Simulation summary

[r²SCAN] monoclinic HfO2, complex formed by Sr on the Hf site and Si on the Hf site (Sr_Hf–Si_Hf), net charge -2 e: Bader effective charge of an individual Hf atom at a distance of 4.5 Å from the defect center = 2.64 e